Computed values

Calculations on Cd3GeI8 (R-3m) (+1% biaxial strain in the (0001) plane) with vdW-DF-cx yield a lowest optical phonon frequency at Γ (imaginary shown as negative) of 33.78 cm-1.
With revPBE0, we obtain for LaAuO2 (R-3m) a lowest optical phonon frequency at Γ (imaginary shown as negative) of 83.21 cm-1.
Calculations on Co3PtNi2 (P3m1, trigonal) with DFT (PBEsol) yield a lowest optical phonon frequency at Γ (imaginary shown as negative) of 65.58 cm-1.
Calculations on SrPAs (Cmcm, orthorhombic) with PET-OMat-S (machine-learned potential) yield a lowest optical phonon frequency at Γ (imaginary shown as negative) of -390.8 cm-1.